According to rev-vdW-DF2, SiH2I adsorbed on Si-terminated TaSi2(10-12) has a q_Bader(ads) of -0.32 e, an adsorption-induced work function change at a coverage of one adsorbate per 1.53 nm² of -0.04 eV and a highest unscaled harmonic adsorbate frequency ω_max of 2158 cm^-1.

At the r²SCAN+rVV10 level, HF on AlN(10-10) with each top-layer Al capped by one F and each top-layer N by one H (coverage 1.08 per nm², intact) shows a total Bader charge summed over the adsorbate atoms, net of nuclear charge of -0.01 e and an adsorption-induced vacuum level shift of 0.01 eV.

According to r²SCAN+rVV10, HF adsorbed on W(110), with half a layer of O in threefold hollows (2×1) (coverage 0.88 per nm², intact) has a total Bader charge summed over the adsorbate atoms, net of nuclear charge of -0.02 e and a work function shift upon adsorption of -0.10 eV.

According to r²SCAN+rVV10, WF6 adsorbed on TiN(111), with a full layer of O in the places of the next N (coverage 1.08 per nm², intact) (remark: an idealized termination) has a total Bader charge summed over the adsorbate atoms, net of nuclear charge of -0.03 e and a work function shift upon adsorption of 0.04 eV.

At the rev-vdW-DF2 level, H2O(ads) on Ru(0001) with an initial EtCp coverage of 1.9 per nm² (1.59 nm² cell) shows a q_Bader(ads) of -0.02 e, an adsorbate-induced work function change of -0.06 eV and a highest unscaled harmonic adsorbate frequency ω_max of 3496 cm^-1.

According to rev-vdW-DF2, the Ir(CH2CHCH2)2(CH2CCH2) adsorbate on Ir(111) has a q_Bader(ads) of -0.18 e, an adsorption-induced work function change at a coverage of one adsorbate per 1.61 nm² of -0.94 eV and a highest unscaled harmonic adsorbate frequency ω_max of 3084 cm^-1.

At the rev-vdW-DF2 level, Mo(cyclo[CCHCHCHCHCH])(C6H6) on Mo(321) shows a q_Bader(ads) of -1.72 e, an adsorption-induced work function change at a coverage of one adsorbate per 1.67 nm² of -0.60 eV and a highest unscaled harmonic adsorbate frequency ω_max of 3105 cm^-1.

According to rev-vdW-DF2, adsorbed SiI3 on Co/Si-terminated CoSi(100) (remark: some starts fell apart, so it may be short-lived) has a q_Bader(ads) of -0.13 e, an adsorption-induced work function change at a coverage of one adsorbate per 1.17 nm² of 0.20 eV and a highest unscaled harmonic adsorbate frequency ω_max of 383 cm^-1.